Calculated properties

Within MACE-MPA-0 (machine-learned potential), CoIrMo2 (P4/mmm) is found to have a lowest ω_opt(Γ) (< 0 if imaginary) of 111.9 1/cm. Within HSE06, Au4HfMg3 (P4/mmm) is found to have a lowest ω_opt(Γ) (< 0 if imaginary) of 43.94 1/cm. Within PBEsol, CuPt5Si (P4/mmm) is found to have a lowest ω_opt(Γ) (< 0 if imaginary) of 59.18 1/cm. Within PET-OMAD-S (machine-learned potential), Cs2CuBrCl6 (I4/mmm) is found to have a lowest ω_opt(Γ) (< 0 if imaginary) of 30.83 1/cm. Within r²SCAN+D3(BJ), C6H4BCl3N2Se (C2/m) is found to have a lowest ω_opt(Γ) (< 0 if imaginary) of 51.89 1/cm. Within PBEsol, AgCuGa2O4 (P-6m2) is found to have a lowest ω_opt(Γ) (< 0 if imaginary) of 46.81 1/cm. Within PET-OMAD-S+D3(BJ) (machine-learned potential), HgCd2S2Se (R3m) is found to have a lowest ω_opt(Γ) (< 0 if imaginary) of 23.34 1/cm. Mg5Ag6Al (Immm) was studied in PET-MAD-S 1.6 (machine-learned potential), where its lowest ω_opt(Γ) (< 0 if imaginary) equals 44.88 1/cm. Within PBEsol, Lu3In3Se2S4 (P1) is found to have a lowest ω_opt(Γ) (< 0 if imaginary) of 16.57 1/cm. BGeNi4 (P4/mmm) was studied in HSE06, where its lowest ω_opt(Γ) (< 0 if imaginary) equals 128.1 1/cm. BeMg2SeTe4Zn2 (Cm) was studied in PET-OMat-S+D3(BJ) (machine-learned potential), where its lowest ω_opt(Γ) (< 0 if imaginary) equals 25.69 1/cm. NaEuAg2Cu2Ge4 (C222) was studied in SevenNet-0 (machine-learned potential), where its lowest ω_opt(Γ) (< 0 if imaginary) equals 34.08 1/cm. Within PBEsol, Al3BNP3 (Cm) is found to have a lowest ω_opt(Γ) (< 0 if imaginary) of 99.05 1/cm. Within HSE06, Ag5Al2 (I4/mmm) is found to have a lowest ω_opt(Γ) (< 0 if imaginary) of 61.28 1/cm. C4H12F4O2Se2Sn2 (P-1) (under 0.5 GPa pressure) was studied in PET-OMat-S+D3(BJ) (machine-learned potential), where its lowest ω_opt(Γ) (< 0 if imaginary) equals 54.16 1/cm. Within HSE06+D3(BJ), C20H18N4 (P-1) (remark: doubtful: the cell isn't fully relaxed) is found to have a lowest ω_opt(Γ) (< 0 if imaginary) of 56.68 1/cm. Within PET-OMAD-S (machine-learned potential), NbCu3 (Fm-3m) is found to have a lowest ω_opt(Γ) (< 0 if imaginary) of 166.4 1/cm. Within PET-MAD-S 1.6+D3(BJ) (machine-learned potential), C18H10Cl2O2S2 (P-1) (uniaxial [100] strain of -1.2%) is found to have a lowest ω_opt(Γ) (< 0 if imaginary) of 50.94 1/cm. Nb2Ni3 (I4/mmm) was studied in PET-OMat-S (machine-learned potential), where its lowest ω_opt(Γ) (< 0 if imaginary) equals 106.5 1/cm. Within HSE06, Ti2CSb (P63/mmc) is found to have a lowest ω_opt(Γ) (< 0 if imaginary) of 83.65 1/cm. MgO6W2 (P-31m) was studied in PET-OMAD-S (machine-learned potential), where its lowest ω_opt(Γ) (< 0 if imaginary) equals -298.1 1/cm. RbSrSb (P63/mmc) was studied in MACE-MPA-0 (machine-learned potential), where its lowest ω_opt(Γ) (< 0 if imaginary) equals 51.42 1/cm. Within PBEsol, cadmium pyroarsenate (P-1) is found to have a lowest ω_opt(Γ) (< 0 if imaginary) of 33.96 1/cm, a strong-absorption edge at α = 10 × 10⁴ cm⁻¹ of 3.636 eV, a reflectance (589 nm) of 13.33 %, an index of refraction n for 589 nm light of 2.148, a k (589 nm) of 0.062 and an index of refraction n for 193 nm light of 1.893. Co6CrY (P4/mmm) was studied in LDA (remark: doubtful), where its lowest ω_opt(Γ) (< 0 if imaginary) equals 105.0 1/cm. Within PBEsol, HfMoV4 (Cmmm) is found to have a lowest ω_opt(Γ) (< 0 if imaginary) of 116.5 1/cm. Within PET-OMat-S (machine-learned potential), Lu4ScGa5 (P4/mmm) is found to have a lowest ω_opt(Γ) (< 0 if imaginary) of 42.91 1/cm. Within PBEsol+D3(BJ), cadmium metastannate (R32) is found to have a lowest ω_opt(Γ) (< 0 if imaginary) of 95.04 1/cm. Within HSE06, AlGa (Cmcm) (remark: doubtful: it relaxed to a cell whose proportions differ from the given one's by over 8%) is found to have a lowest ω_opt(Γ) (< 0 if imaginary) of -65.61 1/cm. Within rigid-ion Morse (force field), O8Sr2Zr3 (C2/m) is found to have a lowest ω_opt(Γ) (< 0 if imaginary) of 107.0 1/cm. B2O6SiZn (R-3) was studied in CHGNet 0.3.0 (machine-learned potential), where its lowest ω_opt(Γ) (< 0 if imaginary) equals 168.6 1/cm. Li2MgS2SiTe2 (C2) was studied in PET-OMat-S (machine-learned potential), where its lowest ω_opt(Γ) (< 0 if imaginary) equals 63.76 1/cm. Within PBEsol, anti-CdCl2-type cesium oxide ((0001)-plane biaxial strain: +3%, cell clamped out of plane) is found to have a lowest ω_opt(Γ) (< 0 if imaginary) of 50.61 1/cm, an average high-frequency dielectric constant of 4.501 and a directionally averaged long-wavelength refractive index of 2.122.